{"compound": "W at the coincidence interface of Rh(111) with Ti(0001)", "system": "one solute atom per 1.00 nm², matched at 16:13 surface cells, rotated by 13.9°, Ti strained by 1.6% and 1.6%", "method": "GGA-PBEsol", "remark": "the same calculation in r2SCAN missed its lab check; an idealized interface, with no sites tried inside the Ti; the conductor would break within itself first", "Rice-Wang change in the work of separation per solute atom (negative if embrittling) (solute on the Ti fracture surface) [eV]": 3.29}
{"compound": "Sn-segregated Mo(110)/Ti(0001) coincidence interface", "system": "solute coverage 1 atom per 1.05 nm², 15:14 coincidence cell, 0.4° rotation, Ti strained 1.4% and -0.6%", "method": "RPBE", "remark": "the same calculation in r2SCAN missed its lab check; an idealized interface, with no sites tried inside the Ti; the partner has distorted; a lower, rearranged form isn't counted; the host has moments that may be an artifact", "Rice-Wang change in the work of separation per solute atom (negative if embrittling) (solute on the Mo fracture surface) [eV]": -1.72}
{"compound": "Mg at the CSL interface of Rh(111) with two graphene layers", "system": "interfacial area of 0.81 nm² per solute, 13:16 surface-cell matching, rotated 13.9°, strains of -1.6% and -1.6% applied to the graphene", "method": "r²SCAN+rVV10", "remark": "the same calculation in r2SCAN missed its lab check; an idealized interface, with no sites tried inside the graphene; the host has moments that may be an artifact", "Rice-Wang change in the work of separation per solute atom (negative if embrittling) (solute on the Rh fracture surface) [eV]": -0.15, "change in the work of separation per area (solute on the Rh fracture surface) [J/m²]": -0.03}
{"compound": "Pd at the Σ7 (321)[-111] STGB of bcc Mo", "system": "A = 0.93 nm² per solute", "method": "r²SCAN", "remark": "only its sign was checked against measurements", "Rice-Wang change in the work of separation per solute atom (negative if embrittling) (solute at its most stable site on either fracture surface) [eV]": -0.61, "change in the work of separation per area (solute at its most stable site on either fracture surface) [J/m²]": -0.11}
{"compound": "Rh at the Mo(001)/TiN(001) coincidence interface", "system": "solute coverage 1 atom per 0.79 nm², 8:9 coincidence cell, 45° rotation, TiN strained -0.7% and -0.7%", "method": "GGA-PBEsol", "remark": "the same calculation in r2SCAN missed its lab check; an idealized interface, with no sites tried inside the TiN", "Rice-Wang change in the work of separation per solute atom (negative if embrittling) (solute on the TiN fracture surface) [eV]": 4.09}
{"compound": "Bi at the Σ11 (332)[1-10] symmetric tilt grain boundary in fcc Cu", "system": "one solute atom per 1.20 nm²", "method": "r²SCAN", "remark": "only its sign was checked against measurements", "Rice-Wang change in the work of separation per solute atom (negative if embrittling) (solute at its most stable site on either fracture surface) [eV]": -2.06, "change in the work of separation per area (solute at its most stable site on either fracture surface) [J/m²]": -0.28}
{"compound": "interstitial B at the (011) twin boundary in MnP-type NiSi", "system": "one solute atom per 0.66 nm²", "method": "GGA-PBEsol", "remark": "not checked against measurements", "Rice-Wang change in the work of separation per solute atom (negative if embrittling) (solute at its most stable site on either fracture surface) [eV]": -1.18}
{"compound": "Ir at the coincidence interface of Cu(111) with Ru(0001)", "system": "one solute atom per 0.72 nm², matched at 13:12 surface cells, rotated by 16.1°, Ru strained by -2.7% and -2.7%", "method": "RPBE", "remark": "the same calculation in r2SCAN missed its lab check; an idealized interface, with no sites tried inside the Ru; the conductor would break within itself first", "Rice-Wang change in the work of separation per solute atom (negative if embrittling) (solute on the Cu fracture surface) [eV]": 0.41}
{"compound": "substitutional Ta on the Ir site at the Σ3 (111)[1-10] symmetric tilt grain boundary of CsCl-type IrAl", "system": "A = 0.62 nm² per solute", "method": "r²SCAN", "remark": "not checked against measurements; the fracture surfaces are metastable", "Rice-Wang change in the work of separation per solute atom (negative if embrittling) (solute at its most stable site on either fracture surface) [eV]": -1.57, "change in the work of separation per area (solute at its most stable site on either fracture surface) [J/m²]": -0.41, "free-surface segregation energy from a substitutional site in bulk IrAl (negative if bound) (solute at its most stable site on either fracture surface) [eV]": -2.89}
{"compound": "interfacial Ge in the Ru(0001)/bcc-Ta(110) coincidence-lattice supercell", "system": "solute coverage 1 atom per 0.76 nm², 6:5 coincidence cell, 19.5° rotation, Ta strained 0.2% and -1.8%", "method": "GGA-PBEsol", "remark": "the same calculation in r2SCAN missed its lab check; an idealized interface, with no sites tried inside the Ta; the conductor would break within itself first", "Rice-Wang change in the work of separation per solute atom (negative if embrittling) (solute on the Ru fracture surface) [eV]": -1.18}
{"compound": "Ru at the CSL interface of Ir(111) with two graphene layers", "system": "interfacial area of 0.83 nm² per solute, 13:16 surface-cell matching, rotated 13.9°, strains of -0.5% and -0.5% applied to the graphene", "method": "RPBE+D4", "remark": "the same calculation in r2SCAN missed its lab check; an idealized interface, with no sites tried inside the graphene", "Rice-Wang change in the work of separation per solute atom (negative if embrittling) (solute on the graphene fracture surface) [eV]": 5.77}
{"compound": "Mo substituting for Co at the coincidence interface of Si-terminated CoSi₂(111) with Ta-terminated WC-type TaN(0001)", "system": "solute coverage 1 atom per 0.86 nm², 7:12 coincidence cell, 10.9° rotation, TaN strained -2.2% and -2.2%", "method": "RPBE", "remark": "the same calculation in r2SCAN missed its lab check; an idealized interface, with no sites tried inside the TaN; the conductor would break within itself first", "Rice-Wang change in the work of separation per solute atom (negative if embrittling) (solute on the CoSi2 fracture surface) [eV]": 0.97}
{"compound": "S segregated at the Σ5 (210)[001] symmetric tilt grain boundary in bcc W", "system": "A = 0.90 nm² per solute", "method": "r²SCAN", "remark": "only its sign was checked against measurements", "Rice-Wang change in the work of separation per solute atom (negative if embrittling) (solute left where the cleavage finds it) [eV]": -2.46, "change in the work of separation per area (solute left where the cleavage finds it) [J/m²]": -0.44}
{"compound": "Au at the Cu(111)/3C-SiC(111) coincidence interface with Si-terminated SiC", "system": "solute coverage 1 atom per 0.72 nm², 13:9 coincidence cell, 13.9° rotation, SiC strained -1.4% and -1.4%", "method": "GGA-PBEsol", "remark": "the same calculation in r2SCAN missed its lab check; an idealized interface, with no sites tried inside the SiC; the conductor would break within itself first", "Rice-Wang change in the work of separation per solute atom (negative if embrittling) (solute on the Cu fracture surface) [eV]": -0.25}
{"compound": "substitutional Zn on the Al site at the Σ3 (111)[1-10] symmetric tilt grain boundary of CsCl-type RhAl", "system": "A = 0.61 nm² per solute", "method": "r²SCAN", "remark": "not checked against measurements; the fracture surfaces are metastable", "Rice-Wang change in the work of separation per solute atom (negative if embrittling) (solute at its most stable site on either fracture surface) [eV]": 0.12, "change in the work of separation per area (solute at its most stable site on either fracture surface) [J/m²]": 0.03, "free-surface segregation energy from a substitutional site in bulk RhAl (negative if bound) (solute at its most stable site on either fracture surface) [eV]": -0.01}
{"compound": "Mg at the Ir(111)/α-quartz SiO₂(0001) coincidence interface with O-terminated SiO₂", "system": "solute coverage 1 atom per 0.83 nm², 13:4 coincidence cell, 13.9° rotation, SiO₂ strained -0.4% and -0.4%", "method": "RPBE", "remark": "the same calculation in r2SCAN missed its lab check; an idealized interface, with no sites tried inside the SiO2; the partner has distorted; a lower, rearranged form isn't counted; the fracture surfaces are metastable; the bare oxygen-rich face may have a lower form", "Rice-Wang change in the work of separation per solute atom (negative if embrittling) (solute on the Ir fracture surface) [eV]": 1.79}